First-principles data

| Compound | Symmetry | System | Theory | Result |
|---|---|---|---|---|
| Cu3IrMg2(02-21) surface | R-3m | - | DFT (r2SCAN) | surface energy γ 1.58 J/m² |
| Hg4Te5Zn(11-20) surface | R3m | - | r2SCAN+rVV10 | surface energy γ 0.27 J/m² |
| I3SbZn3 | Pm | carriers: both | hybrid DFT (HSE06) | p-type Fermi surface complexity factor calculated with the HSE06 hybrid functional 2.1; assured hole complexity factor calculated with the HSE06 hybrid functional 2.1; minimum vertical separation between the two highest valence bands near the VBM (HSE06) 0.52 eV; average effective mass of the heavier carrier (HSE06) 0.337 m0 |
| SbSc5Se5(101) surface | C2/m | - | DFT (r2SCAN) | surface energy γ 0.49 J/m² |
| GeIn2S | Cmcm | - | r2SCAN+rVV10 | ρ 5.21 g/cm3; E_hull (compound itself excluded from the hull) 80 meV atom⁻¹; E_coh per atom 3.39 eV/atom; density of states at the Fermi level 0.15 per eV per atom |
| ZnRh2O4 | Fd-3m | temperature: 300, grain: 20, mass of: Rh, mass: 45.0 | Boltzmann equation in r2SCAN, with Rh's mass set to 45 | mean phonon thermal conductivity κph for 20 nm grains at room temperature from the Boltzmann transport equation with r2SCAN force constants and an altered mass for one atomic species 7.63 W/(m·K) |
| ThCr2Si2-type KNi2Se2 | - | - | DFT (r2SCAN) | magnetization M 0.47 μ_B/atom |
| InS3Sc | Cmc21 | - | hybrid DFT (HSE06) | calculated smallest valence-to-conduction band separation at the same k-point 2.76 eV |